Crystal & Case & Functional & Remark & Result \\
\hline
Re atom occupying an Ti site in amorphous TiN & mean over sites & DFT-r2SCAN & not checked against measurements; a learned potential made the glass; sites were chosen for an easy hop of the host's atom & vacancy binding energy, Eb, with a neighbouring Ti vacancy (positive if attractive) -0.01 eV; energy barrier for hopping into an adjacent Ti vacancy 1.51 eV; activation energy of the vacancy hop relative to that of Ti itself (difference in barriers minus vacancy binding) 0.37 eV \\
Ru atom occupying an Ti site in amorphous Ti38B25N37 & mean over sites & RPBE on r²SCAN geometries & not checked against measurements; a learned potential made the glass; some hops differ from the host atom's; sites were chosen for an easy hop of the host's atom & vacancy binding energy, Eb, with a neighbouring Ti vacancy (positive if attractive) -0.09 eV \\
Cu atom occupying an Ti site in amorphous TiN & mean over sites & RPBE on r²SCAN geometries & not checked against measurements; a learned potential made the glass; sites were chosen for an easy hop of the host's atom & vacancy binding energy, Eb, with a neighbouring Ti vacancy (positive if attractive) -0.19 eV \\
Ru atom occupying an Ti site in amorphous Ti47N33O20 & mean over sites & DFT-r2SCAN & not checked against measurements; a learned potential made the glass; sites were chosen for an easy hop of the host's atom & vacancy binding energy, Eb, with a neighbouring Ti vacancy (positive if attractive) -0.37 eV; energy barrier for hopping into an adjacent Ti vacancy 1.06 eV; activation energy of the vacancy hop relative to that of Ti itself (difference in barriers minus vacancy binding) 0.51 eV \\
Cu on Ti's site in amorphous Ru50Ti50 & mean over sites & DFT-r2SCAN & not checked against measurements; a learned potential made the glass; only 1 site gave a value; sites were chosen for an easy hop of the host's atom & vacancy binding energy, Eb, with a neighbouring Ti vacancy (positive if attractive) 0.10 eV; energy barrier for hopping into an adjacent Ti vacancy 0.99 eV \\
Rh atom occupying an Ti site in amorphous TiSi & mean over sites & DFT-r2SCAN & not checked against measurements; a learned potential made the glass; some hops differ from the host atom's; some hops don't start from their lowest state; sites were chosen for an easy hop of the host's atom & vacancy binding energy, Eb, with a neighbouring Ti vacancy (positive if attractive) -0.11 eV; activation energy of the vacancy hop relative to that of Ti itself (difference in barriers minus vacancy binding) -0.06 eV \\
Mg atom occupying an Ti site in amorphous Ti42Si8N50 & mean over sites & DFT-r2SCAN & not checked against measurements; a learned potential made the glass; some hops don't start from their lowest state; some hops differ from the host atom's; only 2 sites gave a value; sites were chosen for an easy hop of the host's atom & vacancy binding energy, Eb, with a neighbouring Ti vacancy (positive if attractive) 0.05 eV \\
Cu atom occupying an Ti site in amorphous Ti42Si8N50 & mean over sites & RPBE on r²SCAN geometries & not checked against measurements; a learned potential made the glass; some hops differ from the host atom's; sites were chosen for an easy hop of the host's atom & vacancy binding energy, Eb, with a neighbouring Ti vacancy (positive if attractive) 0.19 eV \\
W atom occupying an Ti site in amorphous Ti42C17N41 & mean over sites & RPBE on r²SCAN geometries & not checked against measurements; a learned potential made the glass; sites were chosen for an easy hop of the host's atom & vacancy binding energy, Eb, with a neighbouring Ti vacancy (positive if attractive) 0.12 eV; energy barrier for hopping into an adjacent Ti vacancy 2.04 eV; activation energy of the vacancy hop relative to that of Ti itself (difference in barriers minus vacancy binding) 0.59 eV \\
Mo atom occupying an Ti site in amorphous Ti38B25N37 & mean over sites & RPBE on r²SCAN geometries & not checked against measurements; a learned potential made the glass; sites were chosen for an easy hop of the host's atom & vacancy binding energy, Eb, with a neighbouring Ti vacancy (positive if attractive) -0.18 eV \\
Pd atom occupying an Ti site in amorphous TiN & mean over sites & PBEsol on r²SCAN geometries & not checked against measurements; a learned potential made the glass; sites were chosen for an easy hop of the host's atom & vacancy binding energy, Eb, with a neighbouring Ti vacancy (positive if attractive) -0.34 eV \\
In on Ti's site in amorphous TiN & mean over sites & DFT-r2SCAN & not checked against measurements; a learned potential made the glass; sites were chosen for an easy hop of the host's atom & vacancy binding energy, Eb, with a neighbouring Ti vacancy (positive if attractive) 0.17 eV \\
Cu atom occupying an Ti site in amorphous Ti38B25N37 & mean over sites & RPBE on r²SCAN geometries & not checked against measurements; a learned potential made the glass; sites were chosen for an easy hop of the host's atom & vacancy binding energy, Eb, with a neighbouring Ti vacancy (positive if attractive) 0.00 eV; energy barrier for hopping into an adjacent Ti vacancy 0.32 eV; activation energy of the vacancy hop relative to that of Ti itself (difference in barriers minus vacancy binding) -0.68 eV \\
Mo atom occupying an Ti site in amorphous Ti35Al15N50 & mean over sites & PBEsol on r²SCAN geometries & not checked against measurements; a learned potential made the glass; some hops differ from the host atom's; sites were chosen for an easy hop of the host's atom & vacancy binding energy, Eb, with a neighbouring Ti vacancy (positive if attractive) -0.09 eV \\
In atom occupying an Ti site in amorphous Ti42C17N41 & mean over sites & DFT-r2SCAN & not checked against measurements; a learned potential made the glass; some hops differ from the host atom's; sites were chosen for an easy hop of the host's atom & vacancy binding energy, Eb, with a neighbouring Ti vacancy (positive if attractive) 0.75 eV \\
Cu atom occupying an Ti site in amorphous Ti42C17N41 & mean over sites & PBEsol on r²SCAN geometries & not checked against measurements; a learned potential made the glass; some hops differ from the host atom's; sites were chosen for an easy hop of the host's atom & vacancy binding energy, Eb, with a neighbouring Ti vacancy (positive if attractive) 0.27 eV \\